* MoB4 (Immm): LDA (remark: doubtful: it includes the strain energy of another functional's geometry) formation energy per atom -0.20 eV per atom
* HfWN2 (P-6m2): GGA-PBEsol (remark: doubtful: it includes the strain energy of another functional's geometry) formation energy per atom -1.17 eV per atom
* Ta2WCN2 (Amm2): PET-MAD-S 1.6 (machine-learned potential) formation energy per atom -0.91 eV per atom
* Al2B2PN3 (Fmm2): PET-OMat-S (machine-learned potential) formation energy per atom -0.57 eV per atom
* 2H-BaMnO3 (P63/mmc): r²SCAN (remark: not the ground state; doubtful: it includes the strain energy of another functional's geometry) formation energy per atom -2.58 eV per atom
* alpha-cristobalite SiO2 (P41212): revPBE+D3(BJ) (remark: doubtful: it includes the strain energy of another functional's geometry) formation energy per atom -2.70 eV per atom [observed: formation enthalpy = -908.35 kJ/mol (low cristobalite, 298.15 K)]
* Sc3In2N5 (Immm): RPBE (remark: doubtful: it includes the strain energy of another functional's geometry) formation energy per atom -0.78 eV per atom
* Fe2SSe (P4mm): SevenNet-l3i5 (machine-learned potential) (remark: doubtful: it includes the strain energy of another functional's geometry) formation energy per atom -0.41 eV per atom